Computed values

| Compound | Theory | Remark | Schottky barrier Φ_n [eV] | Schottky barrier Φ_p [eV] | experiment |
|---|---|---|---|---|---|
| Cr3Si contact on InGaP2(110) | r2SCAN with HSE06 band edges | this method failed a lab check: a barrier's change between two contacts on one III–V crystal; this method failed a lab check: a barrier's change between two nitrides or other such compounds on Si or Ge | 0.65 | 1.08 | - |
| ScAs on GaAs(001) | r2SCAN with HSE06 band edges | this method failed a lab check: a barrier's change between two contacts on one III–V crystal; this method failed a lab check: a barrier's change between two nitrides or other such compounds on Si or Ge | 1.06 | 0.17 | ScAs on GaAs: Schottky barrier for electrons = 0.81 eV (approximate; depends on GaAs orientation and deposition) |